Computed values

CH₂OH on Cp-precovered Ru(0001) (1.3 Cp/nm²), surface cell area 1.59 nm² by optB88-vdW//rev-vdW-DF2 (remark: the same calculation in rev-vdW-DF2 missed its lab check on clean surfaces; the clean surface's cell may differ in width) → change in adsorbate binding energy from the clean surface (positive = weakened, negative = strengthened) 0.04 eV
MoO₂Cl₂* on Cl-precovered Mo(321), 7.2 Cl nm⁻², surface cell area 1.11 nm² by rev-vdW-DF2 (remark: this method missed its lab check on clean surfaces; the layer rearranges into a higher form than its reference, and a lower one may exist; an adsorbed state may be short-lived; it may split as it lands) → change in adsorbate binding energy from the clean surface (positive = weakened, negative = strengthened) 2.76 eV
HCOOH on Cp-precovered Rh(211) (1.7 Cp/nm²), surface cell area 1.78 nm² by rev-vdW-DF2 (remark: this method missed its lab check on clean surfaces; the search may have missed a lower arrangement of the layer; the clean surface's cell may differ in width) → change in adsorbate binding energy from the clean surface (positive = weakened, negative = strengthened) 0.01 eV
H adatom on Ir(111) at an hfac precoverage of 2.5×10¹⁴ cm⁻², 1.61 nm² cell, hfac: hexafluoroacetylacetonate by optB88-vdW//rev-vdW-DF2 (remark: the same calculation in rev-vdW-DF2 missed its lab check on clean surfaces; the clean surface's cell may differ in width) → change in adsorbate binding energy from the clean surface (positive = weakened, negative = strengthened) 0.05 eV
AlCl3 adsorbed on Al-terminated RuAl(100) precovered with 1.9 chd per nm², 1.61 nm² cell, chd: 1,3-cyclohexadiene by r2SCAN+rVV10//rev-vdW-DF2 (remark: the same calculation in rev-vdW-DF2 missed its lab check on clean surfaces; the clean surface's cell may differ in width) → change in adsorbate binding energy from the clean surface (positive = weakened, negative = strengthened) -0.18 eV